DFT results

Q: What does r2SCAN give for an In atom (bonded to 5 O; 2.88 Å from the defect) at interstitial H (charge -1; as a hydroxyl; nearest metals In at 2.6 Å, In at 2.6 Å, In at 2.8 Å, In at 2.9 Å and In at 3.0 Å) in amorphous In2O3 (remark: such values missed their lab check, which had only other elements; a learned potential made the glass; it may ionize in a larger cell; metals trap two of the electrons, and in HSE06 such forms are almost never as stable as charge +1; includes a lasting rearrangement of the glass)?
A: The quadrupole coupling C_Q of ¹¹⁵In is -342 MHz and the field-gradient asymmetry η is 0.68.

Q: What does r2SCAN give for an In atom (bonded to 6 O; 3.48 Å from the defect) at an O vacancy holding one H (charge -1; as H on metal; the missing O was bonded to 1 In, 1 Ga and 2 Zn; nearest metals Ga at 1.9 Å, Zn at 2.4 Å, Zn at 2.5 Å, In at 2.9 Å and Ga at 3.4 Å) in amorphous InGaZnO4 (cooled at 270 K/ps) (remark: such values missed their lab check, which had only other elements; a learned potential made the glass; it may ionize in a larger cell; metals trap two of the electrons, and in HSE06 such forms are almost never as stable as charge +1; the sign means little, as η is near 1)?
A: The quadrupole coupling C_Q of ¹¹⁵In is 152 MHz and the field-gradient asymmetry η is 0.93.

Task: estimate the r2SCAN with semicore states result for an In atom (bonded to 5 O at 2.14 to 2.21 Å) in a-InGaZnO (In:Ga:Zn = 10:1:1) (quenched sample no. 4, free of defects) (remark: such values missed their lab check, which had only other elements; a learned potential made the glass).
Answer: quadrupole coupling C_Q of ¹¹⁵In 201 MHz

Task: estimate the r2SCAN result for an In atom (bonded to 4 O and 1 H; to 5 O without the defect; 1.94 Å from the defect) at an O vacancy holding two H (charge 0; as two H on metals; the missing O was bonded to 4 In; nearest metals In at 2.2 Å, In at 2.2 Å, In at 2.2 Å, In at 2.3 Å and In at 3.7 Å) in a-InGaZnO (In:Ga:Zn = 4:1:1) (remark: such values missed their lab check, which had only other elements; a learned potential made the glass; includes a lasting rearrangement of the glass).
Answer: quadrupole coupling C_Q of ¹¹⁵In 264 MHz and field-gradient asymmetry η 0.66

Task: estimate the r2SCAN result for an In atom (bonded to 5 O; to 6 O without the defect; 2.69 Å from the defect) at an O vacancy (charge 0; the missing O was bonded to 2 In and 1 Zn; nearest metals In at 2.0 Å, Zn at 2.1 Å, In at 2.6 Å, In at 2.7 Å and Ga at 3.4 Å) in a-InGaZnO (In:Ga:Zn = 3:1:1) (remark: such values missed their lab check, which had only other elements; a learned potential made the glass; it may ionize in a larger cell).
Answer: quadrupole coupling C_Q of ¹¹⁵In 163 MHz and field-gradient asymmetry η 0.84

Task: estimate the LAK on r2SCAN geometries result for an In atom (bonded to 5 O; 2.07 Å from the defect) at an O vacancy (charge +2; the missing O was bonded to 1 In and 3 Zn; nearest metals Zn at 1.9 Å, In at 2.1 Å, Zn at 2.2 Å, Zn at 3.1 Å and Zn at 3.2 Å) in amorphous indium zinc oxide with an atomic In:Zn ratio of 1:1 (remark: such values missed their lab check, which had only other elements; a learned potential made the glass).
Answer: quadrupole coupling C_Q of ¹¹⁵In -317 MHz

Q: What does r2SCAN with semicore states give for an In atom (bonded to 5 O at 2.05 to 2.24 Å) (the lower in coupling of 2 such) in amorphous indium gallium oxide with an atomic In:Ga ratio of 3:1 (quenched sample no. 3, free of defects) (remark: such values missed their lab check, which had only other elements; a learned potential made the glass)?
A: The quadrupole coupling C_Q of ¹¹⁵In is 102 MHz.

Q: What does HSE06 on r2SCAN geometries give for an In atom (bonded to 6 O; to 5 O without the defect; 3.40 Å from the defect) at interstitial H (charge -1; as H on metal; nearest metals In at 1.8 Å, Ga at 2.0 Å, Ga at 2.6 Å, Zn at 2.8 Å and In at 3.4 Å) in a-InGaZnO (In:Ga:Zn = 5:1:3) (remark: such values missed their lab check, which had only other elements; a learned potential made the glass; usually not the lowest form at this charge)?
A: The quadrupole coupling C_Q of ¹¹⁵In is 263 MHz.

Task: estimate the LAK on r2SCAN geometries result for an In atom (bonded to 5 O; 2.75 Å from the defect) at interstitial H (charge -1; as a hydroxyl; nearest metals Zn at 2.5 Å, In at 2.7 Å, In at 2.7 Å, In at 2.9 Å and Ga at 3.1 Å) in a-InGaZnO (In:Ga:Zn = 4:2:3) (remark: such values missed their lab check, which had only other elements; a learned potential made the glass; it may ionize in a larger cell; metals trap two of the electrons, and in HSE06 such forms are almost never as stable as charge +1).
Answer: quadrupole coupling C_Q of ¹¹⁵In 215 MHz

Q: What does LAK on r2SCAN geometries give for an In atom (with a share of the trapped electrons; neighbours O at 2.10, 2.13 and 2.27 Å; nearest metal In at 2.98 Å; 2.0 Å from the defect) at an O vacancy holding one H (charge -1; as H on metal; the missing O was bonded to 4 In; nearest metals In at 1.9 Å, In at 2.0 Å, In at 2.3 Å, In at 2.3 Å and Ga at 3.5 Å) in a-InGaZnO (In:Ga:Zn = 3:1:2) (remark: such values missed their lab check, which had only other elements; a learned potential made the glass; metals trap two of the electrons, and in HSE06 such forms are almost never as stable as charge +1; the sign means little, as η is near 1)?
A: The quadrupole coupling C_Q of ¹¹⁵In is -277 MHz and the field-gradient asymmetry η is 0.91.